DFT results

With one-shot HSE06 on r2SCAN+rVV10 orbitals and geometries, we obtain for a free-standing (211) film of 5 cation layers cut from antipolar orthorhombic (Pbca) HfO2 (indexed on a 10.0 × 5.2 × 5.0 Å cell, with 4 H2O taken up on each face per 89 Å² cell) (remark: this method missed its lab check; sensitive to the arrangement of H; the k-mesh can miss a band edge) an ionisation energy (from the bulk band edge, face with the higher vacuum level) of 7.52 eV and an ionisation energy (from the bulk band edge, face with the lower vacuum level) of 7.31 eV.
Calculations on a freestanding ZrO2 membrane with (110) faces and 8 cation layers, derived from the polar oIII polymorph (Pca2_1) (polar axis along c, 1 O per surface replaced by 2 F each, per 37 Å² cell) with r2SCAN+rVV10 (remark: the same calculation in HSE06 missed its lab check; the k-mesh can miss a band edge) yield an ionisation energy (from the bulk band edge, mean of both faces) of 8.22 eV.
Calculations on an M-phase (P21/c) Hf0.5Zr0.5O2 (001) film with 6 layers of metal ions and vacuum on both sides (planes occupied alternately by Hf and Zr, each termination modified by 1 × (2 N instead of 3 O) in a 27 Å² cell) with one-shot HSE06 on r2SCAN+rVV10 orbitals and geometries (remark: this method missed its lab check; the k-mesh can miss a band edge) yield an ionisation energy (from the bulk band edge, face with the higher vacuum level) of 8.76 eV and an ionisation energy (from the bulk band edge, face with the lower vacuum level) of 8.68 eV.